First-principles data

r2SCAN meta-GGA run on low-density a-InGaZnO4 (ρ = 5.24 g/cm³), Zn atom (bonded to 3 O and 1 H; to 4 O without the defect; 1.73 Å from the defect) at an O vacancy holding one H (charge +1; as H on metal; the missing O was bonded to 1 In, 1 Ga and 1 Zn; nearest metals Ga at 1.6 Å, Zn at 2.1 Å, In at 2.5 Å, Zn at 3.0 Å and In at 3.6 Å) (remark: such values missed their lab check; a learned potential made the glass) finished: quadrupole coupling C_Q of ⁶⁷Zn = 32.1 MHz, field-gradient asymmetry η = 0.27